Computed values

crystal	system	method	remark	net upward shift of the fluorine atom 6.85 fs into the trajectory [Å]	net upward shift of the fluorine atom 14.69 fs into the trajectory [Å]	net upward shift of the fluorine atom 23.61 fs into the trajectory [Å]	net upward shift of the fluorine atom 34.11 fs into the trajectory [Å]	net upward shift of the fluorine atom 46.11 fs into the trajectory [Å]	net upward shift of the fluorine atom 59.61 fs into the trajectory [Å]
initially bare amorphous InGaZnO4, then modified (added HF: 1.7 per nm²)	recoil ejection of F from the surface, kick along the outward normal to the F atom, which has 1 F-Ga bond to the surface and lies 0.36 Å below the highest atom, 1.16 nm² cell at 0 K, one trajectory after a recoil of 6.48 eV	r2SCAN molecular dynamics	a learned potential made the glass	0.54	1.07	1.57	2.06	2.55	3.04